Computed values

Compound; Case; Theory; Remark; H(298 K) − ΣH(free reactants, 298 K) [kJ/mol]
reactant complex of the gas-phase reaction Hf(N(CH3)2)3Cp + HOSiH2OSiH2OH → Hf(OSiH2OSiH2OH)(N(CH3)2)3 + CpH; "singlet; second reactant: a molecular model of a pair of neighbouring silanols; surface modeled: silica"; r2SCAN-D4//ωB97X-D3(BJ); not checked against measurements; -74.4